DFT results

(110)-oriented wolframite-type scandium tantalate surface in P2/c, monoclinic, slab thickness = 3.7 Å
functional: DFT (r2SCAN)
electron affinity χ: 3.0 eV